Calculated properties

Be$_{3}$SeS$_{2}$ (space group Cmc2$_{1}$, no. 36), temperature: 300 by DFT-HSE06 -> HSE06 BTE lattice thermal conductivity κ$_{L}$ in the best-conducting direction at 300 K 57.71 W/(m·K), κ$_{L}$,avg (300 K, isotopically pure, BTE, HSE06) 60.94 W/(m·K), proportion of heat-carrying phonon scattering due to 4-phonon interactions at 300 K (Peierls-Boltzmann equation, HSE06 hybrid functional) 3.1 %, Λ at κ$_{cum}$/κ$_{L}$ = 0.5 (HSE06 phonon BTE, 300 K) 279.1 nm, HSE06 lattice thermal conductivity in the a direction at 300 K from the phonon BTE 48.14 W/(m·K), HSE06 phonon thermal conductivity in the b direction at 300 K from Boltzmann transport theory 50.37 W/(m·K)
K7Ba5Cu7O12 (space group Cm), temperature: 300 by DFT-HSE06 -> HSE06 BTE lattice thermal conductivity κ$_{L}$ in the best-conducting direction at 300 K 1.53 W/(m·K), κ$_{L}$,avg (300 K, isotopically pure, BTE, HSE06) 1.47 W/(m·K), proportion of heat-carrying phonon scattering due to 4-phonon interactions at 300 K (Peierls-Boltzmann equation, HSE06 hybrid functional) 8.8 %, Λ at κ$_{cum}$/κ$_{L}$ = 0.5 (HSE06 phonon BTE, 300 K) 34.8 nm, HSE06 lattice thermal conductivity in the a direction at 300 K from the phonon BTE 1.37 W/(m·K), HSE06 phonon thermal conductivity in the b direction at 300 K from Boltzmann transport theory 1.53 W/(m·K)
MgZrN$_{2}$ (space group I4$_{1}$/amd, no. 141) by DFT-HSE06 -> HSE06 BTE lattice thermal conductivity κ$_{L}$ in the best-conducting direction at 300 K 13.48 W/(m·K)
BaBi$_{3}$Ge$_{3}$As$_{5}$O$_{24}$ (space group P3, no. 143), temperature: 300 by DFT-HSE06 -> HSE06 BTE lattice thermal conductivity κ$_{L}$ in the best-conducting direction at 300 K 7.36 W/(m·K), κ$_{L}$,avg (300 K, isotopically pure, BTE, HSE06) 5.94 W/(m·K), proportion of heat-carrying phonon scattering due to 4-phonon interactions at 300 K (Peierls-Boltzmann equation, HSE06 hybrid functional) 5.0 %, Λ at κ$_{cum}$/κ$_{L}$ = 0.5 (HSE06 phonon BTE, 300 K) 18.4 nm, HSE06 lattice thermal conductivity in the a direction at 300 K from the phonon BTE 7.36 W/(m·K), HSE06 phonon thermal conductivity in the b direction at 300 K from Boltzmann transport theory 7.36 W/(m·K)
SnB4S7 (space group Pmn21) by DFT-HSE06 -> HSE06 BTE lattice thermal conductivity κ$_{L}$ in the best-conducting direction at 300 K 5.62 W/(m·K)
Al$_{2}$SiO$_{5}$ (space group Imm2, no. 44), temperature: 300 by DFT-HSE06 -> HSE06 BTE lattice thermal conductivity κ$_{L}$ in the best-conducting direction at 300 K 80.33 W/(m·K), κ$_{L}$,avg (300 K, isotopically pure, BTE, HSE06) 46.27 W/(m·K), proportion of heat-carrying phonon scattering due to 4-phonon interactions at 300 K (Peierls-Boltzmann equation, HSE06 hybrid functional) 2.6 %, Λ at κ$_{cum}$/κ$_{L}$ = 0.5 (HSE06 phonon BTE, 300 K) 69.8 nm, HSE06 lattice thermal conductivity in the a direction at 300 K from the phonon BTE 80.33 W/(m·K), HSE06 phonon thermal conductivity in the b direction at 300 K from Boltzmann transport theory 31.09 W/(m·K); vs experiment: Al2SiO5 (sillimanite, Pnma): thermal conductivity = 9.11 W/(m K) (298 K)
Ba$_{3}$LaLu$_{2}$ScO$_{9}$ (space group R3, no. 146), temperature: 300 by DFT-HSE06 -> HSE06 BTE lattice thermal conductivity κ$_{L}$ in the best-conducting direction at 300 K 1.86 W/(m·K), κ$_{L}$,avg (300 K, isotopically pure, BTE, HSE06) 1.58 W/(m·K), proportion of heat-carrying phonon scattering due to 4-phonon interactions at 300 K (Peierls-Boltzmann equation, HSE06 hybrid functional) 16.7 %, Λ at κ$_{cum}$/κ$_{L}$ = 0.5 (HSE06 phonon BTE, 300 K) 36.4 nm, HSE06 lattice thermal conductivity in the a direction at 300 K from the phonon BTE 1.44 W/(m·K), HSE06 phonon thermal conductivity in the b direction at 300 K from Boltzmann transport theory 1.44 W/(m·K)
MgSi$_{2}$C$_{2}$ (space group R-3m, no. 166), temperature: 300 by DFT-HSE06 -> HSE06 BTE lattice thermal conductivity κ$_{L}$ in the best-conducting direction at 300 K 64.28 W/(m·K), κ$_{L}$,avg (300 K, isotopically pure, BTE, HSE06) 62.89 W/(m·K), proportion of heat-carrying phonon scattering due to 4-phonon interactions at 300 K (Peierls-Boltzmann equation, HSE06 hybrid functional) 8.0 %, Λ at κ$_{cum}$/κ$_{L}$ = 0.5 (HSE06 phonon BTE, 300 K) 46.5 nm, HSE06 lattice thermal conductivity in the a direction at 300 K from the phonon BTE 64.28 W/(m·K), HSE06 phonon thermal conductivity in the b direction at 300 K from Boltzmann transport theory 64.28 W/(m·K)
MgZnSn$_{3}$O$_{8}$ (space group P6$_{3}$mc, no. 186), temperature: 300 by DFT-HSE06 -> HSE06 BTE lattice thermal conductivity κ$_{L}$ in the best-conducting direction at 300 K 13.01 W/(m·K), κ$_{L}$,avg (300 K, isotopically pure, BTE, HSE06) 11.24 W/(m·K), proportion of heat-carrying phonon scattering due to 4-phonon interactions at 300 K (Peierls-Boltzmann equation, HSE06 hybrid functional) 3.8 %, Λ at κ$_{cum}$/κ$_{L}$ = 0.5 (HSE06 phonon BTE, 300 K) 99.4 nm, HSE06 lattice thermal conductivity in the a direction at 300 K from the phonon BTE 13.01 W/(m·K), HSE06 phonon thermal conductivity in the b direction at 300 K from Boltzmann transport theory 13.01 W/(m·K)
BeAl$_{2}$SiO$_{6}$ (space group P4$_{2}$/nmc, no. 137), temperature: 300 by DFT-HSE06 -> HSE06 BTE lattice thermal conductivity κ$_{L}$ in the best-conducting direction at 300 K 44.29 W/(m·K), κ$_{L}$,avg (300 K, isotopically pure, BTE, HSE06) 37.90 W/(m·K), proportion of heat-carrying phonon scattering due to 4-phonon interactions at 300 K (Peierls-Boltzmann equation, HSE06 hybrid functional) 2.0 %, Λ at κ$_{cum}$/κ$_{L}$ = 0.5 (HSE06 phonon BTE, 300 K) 89.0 nm, HSE06 lattice thermal conductivity in the a direction at 300 K from the phonon BTE 44.29 W/(m·K), HSE06 phonon thermal conductivity in the b direction at 300 K from Boltzmann transport theory 44.29 W/(m·K)
theta-Al$_{2}$O$_{3}$, temperature: 300, grain: 20 by DFT-HSE06 -> HSE06 BTE lattice thermal conductivity κ$_{L}$ in the best-conducting direction at 300 K 47.82 W/(m·K), κ$_{L}$,avg (300 K, isotopically pure, BTE, HSE06) 36.67 W/(m·K), proportion of heat-carrying phonon scattering due to 4-phonon interactions at 300 K (Peierls-Boltzmann equation, HSE06 hybrid functional) 3.3 %, Λ at κ$_{cum}$/κ$_{L}$ = 0.5 (HSE06 phonon BTE, 300 K) 50.0 nm, HSE06 lattice thermal conductivity in the a direction at 300 K from the phonon BTE 27.36 W/(m·K), HSE06 phonon thermal conductivity in the b direction at 300 K from Boltzmann transport theory 47.82 W/(m·K); vs experiment: Al2O3 (corundum, R-3c): thermal conductivity = 0.3 W/(cm K) (in the basal plane, 298 K)
V$_{2}$O$_{5}$ (space group C2/m, no. 12), temperature: 300 by DFT-HSE06 -> HSE06 BTE lattice thermal conductivity κ$_{L}$ in the best-conducting direction at 300 K 5.37 W/(m·K), κ$_{L}$,avg (300 K, isotopically pure, BTE, HSE06) 3.35 W/(m·K), proportion of heat-carrying phonon scattering due to 4-phonon interactions at 300 K (Peierls-Boltzmann equation, HSE06 hybrid functional) 32.3 %, Λ at κ$_{cum}$/κ$_{L}$ = 0.5 (HSE06 phonon BTE, 300 K) 4.8 nm